Simulation summary

- Al3V (I4/mmm), interstitial V, D022 structure: r²SCAN + dilute-defect thermodynamics (remark: not checked against measurements; a host atom left its site as it relaxed; may not be converged with the cell's size) effective formation energy at low temperature (stoichiometric crystal) 5.43 eV
- Pt2Al3 (P-3m1, trigonal), V_Pt defect: PBEsol + dilute-defect thermodynamics (remark: not checked against measurements) effective formation energy at low temperature (stoichiometric crystal) 1.53 eV
- PdAl (P2_13, cubic), V_Al defect: PBEsol + dilute-defect thermodynamics (remark: not checked against measurements) effective formation energy at low temperature (stoichiometric crystal) 1.97 eV
- Al3Lu (Pm-3m, cubic), Lu_i defect, displacing one Al atom from its lattice site: PBEsol + dilute-defect thermodynamics (remark: not checked against measurements) effective formation energy at low temperature (stoichiometric crystal) 3.90 eV
- Ti5Si3 (P63/mcm), Si vacancy: r²SCAN + dilute-defect thermodynamics (remark: not checked against measurements; it's magnetic in only some functionals) effective formation energy at low temperature (stoichiometric crystal) 2.15 eV
- Ni2Al3 (P-3m1), Al on Ni's site: PBEsol + dilute-defect thermodynamics (remark: not checked against measurements) effective formation energy at low temperature (stoichiometric crystal) 0.57 eV
- HfAl (Cmcm, orthorhombic), Hf_i defect, displacing one Al atom from its lattice site: r²SCAN + dilute-defect thermodynamics (remark: not checked against measurements; may depend on the cell's size) effective formation energy at low temperature (stoichiometric crystal) 4.15 eV
- titanium disilicide (TiSi2) (Cmcm, orthorhombic), V_Si defect, Si site, Wyckoff 4c, nearest neighbor Si, d_NN = 2.51 Å: r²SCAN + dilute-defect thermodynamics (remark: not checked against measurements) effective formation energy at low temperature (stoichiometric crystal) 1.19 eV
- Al3Zr (I4/mmm), Al vacancy, the 4d Al site, D023 structure: RPBE + dilute-defect thermodynamics (remark: not checked against measurements) effective formation energy at low temperature (stoichiometric crystal) 1.88 eV
- yttrium monosilicide (YSi) (Cmcm, orthorhombic), Y_i defect: r²SCAN + dilute-defect thermodynamics (remark: not checked against measurements) effective formation energy at low temperature (stoichiometric crystal) 6.63 eV
- Pd2Al3 (P-3m1), Pd on Al's site, the 2d Al site: PBEsol + dilute-defect thermodynamics (remark: not checked against measurements) effective formation energy at low temperature (stoichiometric crystal) 2.31 eV
- calcium disilicide (CaSi2) (R-3m, rhombohedral), Ca_Si defect, Si site, Wyckoff 6c, nearest neighbor Si, d_NN = 2.43 Å: PBEsol + dilute-defect thermodynamics (remark: not checked against measurements) effective formation energy at low temperature (stoichiometric crystal) 4.24 eV